Q: What does ωB97M-V//ωB97X-D3(BJ) give for the gas-phase dissociative ionization e⁻ + CrO2(OH)(OtBu) → CrO(OH)(OtBu)⁺ + O + 2 e⁻ (remark: not checked against measurements; the double hybrid and the other functionals disagree)?
A: The thermochemical threshold energy at 0 K is 12.60 eV.

Task: estimate the RPBE result for a near-interface Si dangling bond backed by three Si, SiO₂ on Si(001), model 3 (0.8 Å into the Si from interface 2, total charge 0, reaction: Si• + HCl → Si-Cl + H) (remark: one path at one site in one model; the start was held apart, and is no minimum; the released atom ends up bonded, not free; may include a change elsewhere in the stack; not checked against measurements).
Answer: forward barrier 0.59 eV and reaction energy (final less initial state) -0.44 eV

Task: estimate the TASK result for a V_O–F pair near the monoclinic HfO₂(001)/amorphous SiO₂ heterointerface (in the amorphous SiO₂, 2.0 Å away from interface 1) (remark: one site in one model; the same calculation in HSE06 missed its lab check).
Answer: transition level above valence band of monoclinic HfO2 (+1/-1) 4.12 eV

Task: estimate the GGA-PBEsol result for Os solute substituting for Nb at the screw dislocation with Burgers vector 1/2⟨111⟩ in Nb in Im3̄m, cubic (dislocation with b = 1/2⟨111⟩ lying along ⟨111⟩, defect–image distance 8.5 Å along the line).
Answer: distance from Os to its nearest atom (at the core) 2.70 Å, Löwdin charge of Os (at the core) 0.21 e, distance of its best site from the core's centre 8.9 Å and excess Voronoi volume of its best site in the clean core -0.6 %

Task: estimate the DD-r2SCAN result for the Au_Ti defect in rutile TiO₂ (net spin moment: 0 μB for charge +1, 1 μB for charge 0) (remark: one charge is never the lowest (negative U); depends on the cell's size; a lower state was found; such barriers missed their lab check, and real ones can be far lower).
Answer: Marcus capture barrier (electron capture at charge +1) 0.11 eV

Q: What does r²SCAN give for the Te_Sb–Be_Ga complex in GaSb (charge 0, C3v symmetry, atom: the defect's Be, with 3 Sb and 1 Te as neighbours)?
A: The on-site force constant (stiffest axis, with all other atoms held) is 6.30 eV/Å², the on-site force constant (middle axis, with all other atoms held) is 6.28 eV/Å² and the on-site force constant (softest axis, with all other atoms held) is 4.15 eV/Å².

Task: estimate the ωB97M-V/SMD//B3LYP-D4 result for the aqueous cleavage of the Si-O bond of Si(CH3)2-O in the ring Si(CH3)2O(SiH2O) (a cluster model of a low-k organosilicate) by HF with H3O⁺ (3 additional explicit water molecules, 1 M preassociated etchant, associative pathway) (remark: this method missed its lab check).
Answer: electronic energy of the product complex relative to the separated reactants -161.2 kJ/mol

Q: What does GGA-PBEsol give for B diffusion along the coincidence interface of Mo(001) with TiN(001) (8:9 coincidence cell, rotation angle 45°, TiN strained by -0.7% and -0.7%) (remark: the same calculation in r2SCAN missed its lab check; an idealized interface)?
A: The activation energy including any defect formation (along [010]) is 1.58 eV, the activation energy including any defect formation (along [-100]) is 1.58 eV, the activation energy in the easiest direction minus the bulk's is 0.34 eV and the activation energy in the easiest direction minus the bulk's, plus the segregation energy is -2.56 eV.

Q: What does DD-RSH-CAM give for the H_O defect in HfO₂ in Pca2₁, orthorhombic (4a site, nearest neighbours 4 Hf + 3 O, d_avg = 2.33 Å) (remark: this charge state isn't settled)?
A: The distance from the H atom to its nearest neighbour, Hf (charge -4) is 1.94 Å, the displacement of the H atom from the lattice site (charge -4) is 1.49 Å, the distance from the H atom to its nearest neighbour, Hf (charge -5) is 1.95 Å and the displacement of the H atom from the lattice site (charge -5) is 1.46 Å.

Q: What does harmonic transition-state theory on rev-vdW-DF2 give for the surface reaction CHCNH* → CHCN* + H* over η2-CuAl(001) (Al/Cu termination, b < c < a setting) (remark: this method missed its lab check on barriers)?
A: The log10 of the forward rate constant in s⁻¹ (200 °C) is 6.4, the log10 of the forward rate constant in s⁻¹ (300 °C) is 7.5, the log10 of the forward rate constant in s⁻¹ (400 °C) is 8.3 and the log10 of the backward rate constant in s⁻¹ (300 °C, per site at unit coverages) is 3.3.

Task: estimate the LAK on r2SCAN geometries result for a Zn atom (neighbours O at 1.94, 1.96, 2.00 and 2.09 Å; nearest metal Ga at 2.86 Å; 4.67 Å from the defect) at an O vacancy with one H 2.4 Å away (charge 0; as H on metal; the missing O was bonded to 1 Ga and 3 Zn; the metals nearest to the vacant site are Ga at 1.7 Å, Zn at 2.1 Å, Zn at 2.1 Å, Zn at 2.5 Å and Ga at 3.2 Å) in amorphous GaZnO_x (Ga/Zn = 1/5) (remark: not checked against measurements; a learned potential made the glass; the isotropic part lacks core polarization; this form is never the stable one in HSE06).
Answer: isotropic ⁶⁷Zn hyperfine coupling 5.1 MHz, principal ⁶⁷Zn hyperfine value (smallest in size) 4.6 MHz, principal ⁶⁷Zn hyperfine value (middle in size) 4.8 MHz and principal ⁶⁷Zn hyperfine value (largest in size) 6.0 MHz

Q: What does rev-vdW-DF2 give for a vacancy of Mo beside O on Te's site in free-standing monolayer 2H-MoTe2 (remark: not checked against measurements)?
A: The binding energy (positive if they attract) (between neutral defects) is 0.51 eV.

Task: estimate the r2SCAN with a full core hole result for an O atom (neighbours Ga at 1.93 Å (which has 4 O), Zn at 1.97 Å (4 O), Ga at 2.00 Å (4 O), In at 2.21 Å (5 O); 2.47 Å from the defect) at an O vacancy (charge +2; the missing O was bonded to 2 In, 1 Ga and 1 Zn; nearest metals Ga at 2.0 Å, In at 2.1 Å, Zn at 2.2 Å, In at 2.2 Å and In at 3.4 Å) in amorphous In-Ga-Zn oxide (In:Ga:Zn = 3:2:1) (1 eV broadening, energy scale calibrated to ZnO's measured peak) (remark: not checked against measurements; a learned potential made the glass).
Answer: peak cross-section of the O K-edge absorption (the only peak) 1.50 Mb

Q: What does PBEsol on HSE06 geometries give for the Pd_Ga defect in GaN (charge -1, spin 1, about Cs symmetry, nucleus: Ga with 4 N at 1.91 to 1.97 Å, 3.2 Å from the atom with the most spin, mean of 2 alike)?
A: The quadrupole coupling eQVzz/h of ⁶⁹Ga is -11.4 MHz and the net spin on the atom (in its Voronoi cell) is 0.004 electrons.

Q: What does r2SCAN + Landauer transport give for W substituting for Al at the Σ9 (221)[1-10] symmetric tilt grain boundary in CsCl-type RuAl (3.75 solute atoms per nm²) (remark: this method missed its lab check on pure metals' clean boundaries; the solute hardly binds there; the solute's site lies off the boundary plane; may not be converged)?
A: The specific resistance added to the clean boundary's is 0.493 fΩ m², the specific resistance is 1.34 fΩ m², the mean electron reflection probability is 65.0 % and the Landauer conductance per area is 0.4835 ×10¹⁵ S/m².

Q: What does r²SCAN give for the F–vacancy complex in Au in Fm3̄m, cubic (remark: not checked against measurements; it has a very soft mode at the vacancy, so its vibrations are rough)?
A: The log10 of the vacancies per host atom needed to trap half of the F (100 °C) is -19.8, the log10 of the vacancies per host atom needed to trap half of the F (400 °C) is -11.6 and the log10 of the vacancies per host atom needed to trap half of the F (800 °C) is -7.9.

Q: What does r2SCAN on r2SCAN+rVV10 geometries give for an unsupported 6-cation-layer slab model of the rutile (P42/mnm) TiO₂ (110) surface (p(2×1), clean surfaces, 1 Y on Ti sites plus 1 H interstitial per 38 Å², dopants one cation layer below the surface) (remark: the same calculation in r2SCAN+rVV10 missed its lab check)?
A: The segregation energy from the film's middle (negative if favorable) is -0.198 eV per Y.

Task: estimate the r2SCAN on r2SCAN+rVV10 geometries result for a free-standing (100) slab of polar orthorhombic (Pca21) ZrO₂ with 6 cation layers (c-polar, 1×2 surface cell (51 Å²), clean faces, 1 Nb_Zr + 1 N_O, both at the outermost cation layer) (remark: not checked against measurements).
Answer: solution energy (taking up monoclinic NbON and giving off monoclinic ZrO2) -0.200 eV per Nb and change on doping in the vacuum-level step (face near the dopants minus far face) -0.21 eV

Q: What does binary-encounter-Bethe (BEB) theory on G0W0 levels//ωB97X-D3(BJ) give for gaseous Sn(acac) (name: (acetylacetonato)tin) (remark: not checked against measurements)?
A: The electron energy at the peak of the ionization cross section is 71 eV.

Task: estimate the HSE result for the Sc_Al–C_N complex in AlN (global-minimum configuration found for each charge state) (remark: not checked against measurements).
Answer: relaxation volume (charge +3, Fermi level at the valence band top) 15.0 Å³, relaxation volume (charge +3, Fermi level at the conduction band bottom) 36.0 Å³, slope of the formation energy with tensile biaxial strain in the (001) plane (charge +3, Fermi level at the valence band top) -111 meV/%, slope of the formation energy with tensile strain under uniaxial stress along [100] (charge +3, Fermi level at the valence band top, minimum over orientations) -67 meV/% and slope of the formation energy with tensile strain under uniaxial stress along [100] (charge +3, Fermi level at the valence band top, maximum over orientations) 8 meV/%

Task: estimate the r2SCAN+rVV10 result for (111)-oriented polar orthorhombic Hf₀.₅Zr₀.₅O₂ (space group Pca2_1) between short-circuited (0001)-oriented rhenium electrodes (film thickness 6 cation planes, ordered cation arrangement, misfit strain taken up by hcp Re, sharp interfaces, no domain walls, P measured from cubic fluorite) (remark: this method missed its lab check; includes any change in the interface's bonding).
Answer: change in the electron barrier on polarization switching (pointing away from the electrode minus toward it) -0.15 eV and effective screening length -0.020 Å

Q: What does r2SCAN+rVV10 give for the etch step (*N)Si(OH)3 + H2O(g) + H2O(g) → *NH + H2O(g) + Si(OH)4(g) (H2O breaking the last Si-N back bond, with a second H2O as the proton's relay; once the site has reacted with 2 H2O) on amorphous Si3N4 with 4.3 NH2 and 4.3 NH per nm² (at the Si that starts bonded to O at 1.63, O at 1.64, O at 1.64 and N at 1.71 Å, whose 1.71 Å bond breaks, 1.16 nm² cell) (remark: its edge-sharing tetrahedra may be unusually reactive; one patch of a glass that a learned potential made; one site of one small amorphous model; the surface is metastable, as it has a lower form)?
A: The zero-point correction to the reaction energy (from the separated reactants to the separated products) is 0.02 eV.

Q: What does HSE06 on r2SCAN geometries give for an In atom (bonded to 5 O; to 6 O without the defect; 3.81 Å from the defect) at an O vacancy (charge +2; the missing O was bonded to 1 In and 2 Ga; nearest metals Ga at 2.0 Å, Ga at 2.3 Å, In at 2.5 Å, Ga at 2.9 Å and Ga at 3.1 Å) in amorphous InGaO_x (In/Ga = 1/2) (remark: such values missed their lab check, which had only other elements; a learned potential made the glass; the sign means little, as η is near 1)?
A: The quadrupole coupling C_Q of ¹¹⁵In is -283 MHz.

Q: What does RPBE give for Ni diffusion in bulk Cu (remark: the same calculation in r2SCAN missed its lab check)?
A: The activation energy including any defect formation is 1.98 eV.

Q: What does PBE0-D3(BJ)//ωB97X-D3(BJ) give for the gas-phase reaction Al(CH₃O)Cl₂ + CH₃OH → Al(CH₃O)₂Cl + HCl?
A: The reaction enthalpy at 298 K is 24.2 kJ/mol.

Q: What does r²SCAN give for the recoil ejection of Si from the surface of rearranged form of amorphous SiO2 with OH (kick along the outward normal to the Si atom and not to its ligands, which has 4 Si-O bonds to the surface or its ligands and lies 2.57 Å below the highest atom, 1.45 nm² cell at 0 K) (remark: not checked against measurements; a learned potential made the glass)?
A: The frozen-atom removal energy (to take neutral Si far away with every atom frozen) is 21.07 eV.

Q: What does LAK on r2SCAN geometries give for an O atom (bonded to 2 In and 1 Ga; 2.64 Å from the defect) at interstitial H (charge -1; as a hydroxyl; nearest metals Zn at 2.6 Å, In at 2.7 Å, In at 3.0 Å, In at 3.1 Å and In at 3.1 Å) in amorphous In-Ga-Zn oxide (In:Ga:Zn = 2:1:1) (remark: such values missed their lab check; a learned potential made the glass; metals trap two of the electrons, and in HSE06 such forms are almost never as stable as charge +1; includes a lasting rearrangement of the glass)?
A: The quadrupole coupling C_Q of ¹⁷O is 3.46 MHz.

Task: estimate the HSE06 on r2SCAN geometries result for an O atom (bonded to 3 In and 1 Ga; 2.71 Å from the defect) at an O vacancy holding two H (charge 0; as two H on metals; the missing O was bonded to 3 In and 1 Ga; nearest metals Ga at 1.8 Å, In at 2.3 Å, In at 2.4 Å, In at 2.5 Å and In at 3.6 Å) in a-InGaZnO (In:Ga:Zn = 10:1:1) (remark: such values missed their lab check; a learned potential made the glass; includes a lasting rearrangement of the glass).
Answer: quadrupole coupling C_Q of ¹⁷O -2.86 MHz

Q: What does LAK with a full core hole on r2SCAN geometries give for an O atom (of a hydroxyl; neighbours Ga at 2.15 Å (which has 5 O), In at 2.16 Å (5 O), In at 2.35 Å (6 O); H at 0.979 Å; 0.98 Å from the defect) at interstitial H (charge +1; as a hydroxyl; nearest metals Ga at 2.5 Å, In at 2.6 Å, In at 2.9 Å, Ga at 3.1 Å and Ga at 3.2 Å) in amorphous InGaO_x (In/Ga = 1/1) (broadening of 1 eV, energy axis shifted so the ZnO peak matches experiment) (remark: not checked against measurements; a learned potential made the glass)?
A: The peak cross-section of the O K-edge absorption (1st of 2 peaks) is 1.32 Mb and the peak cross-section of the O K-edge absorption (2nd of 2 peaks) is 0.94 Mb.

Q: What does RPBE//rev-vdW-DF2 give for NbCl₅ adsorbed on the CH₃-precovered Si-terminated NbSi₂(101̄2) surface (6.5 CH₃/nm²) (1.53 nm² surface supercell) (remark: the same calculation in rev-vdW-DF2 missed its lab check on clean surfaces; the surface itself rearranges; includes a transfer of charge that depends on the cell, and is probably overstated; may include a further rebuilding of the surface)?
A: The adsorption energy (negative if bound) is -0.09 eV.

Task: estimate the r²SCAN result for an In atom (bonded to 6 O at 2.13 to 2.49 Å) in amorphous In-Ga oxide (In:Ga = 3:1) (defect-free, quenched sample 6) (remark: such values missed their lab check, which had only other elements; a learned potential made the glass).
Answer: quadrupole coupling C_Q of ¹¹⁵In 242 MHz and field-gradient asymmetry η 0.35

Q: What does B3LYP-D4/C-PCM give for the second intermediate in the aqueous cleavage of the Si-N bond of Si(NH2)(OH)2-N(SiH3)2 (a cluster model of silicon nitride) by OH⁻ with N(CH3)4⁺ (3 further explicit waters, etchant at 1 mol/L, its parts already together, associative path; at this point: adduct)?
A: The Si-N distance (bond to the leaving group) is 1.834 Å.